Calculated properties

C1 N4 Nb3 Ti2 in Immm by PW91 (remark: doubtful: it includes the strain energy of another functional's geometry) -> energy of formation -1.22 eV/atom
cesium lead zinc bromide Cs2PbZnBr6 in I4/m by LAK (remark: doubtful: it includes the strain energy of another functional's geometry) -> energy of formation -1.64 eV/atom
tin oxide SnO, 2D sheet by DFT (r2SCAN) (remark: doubtful: it includes the strain energy of another functional's geometry) -> energy of formation -1.29 eV/atom
tungsten molybdenum oxide W2MoO9 in P4/mmm by DFT (r2SCAN) -> energy of formation -2.19 eV/atom
As1 B5 N2 Sb2 in C2 by DFT (PBEsol) -> energy of formation 0.24 eV/atom
Cd4S3Se in P3m1 by DFT (PBEsol) -> energy of formation -0.62 eV/atom
barium zirconium titanium oxide Ba2ZrTiO6 in P4/mmm, relaxed from P4/mmm by SevenNet-l3i5+D3(BJ) (machine-learned potential) -> energy of formation -3.24 eV/atom
α-cristobalite SiO2 in P41212 by DFT (r2SCAN) (remark: doubtful: it includes the strain energy of another functional's geometry) -> energy of formation -2.93 eV/atom; vs expt.: formation enthalpy = -909 kJ/mol, or -3.14 eV/atom (α-cristobalite, 298 K)
intermetallic Co2PtNi in Cmmm by revTPSS (remark: doubtful: it includes the strain energy of another functional's geometry) -> energy of formation -0.02 eV/atom
As3 In4 P1 in I-42m by PET-OMAD-S (machine-learned potential) -> energy of formation -0.20 eV/atom
strontium aluminum silicide SrAl2Si2 in P-3m1 by PBE+D3 (remark: doubtful: it includes the strain energy of another functional's geometry) -> energy of formation -0.33 eV/atom
TiHfSi2 in Pmmm by DFT (PBE) -> energy of formation -0.48 eV/atom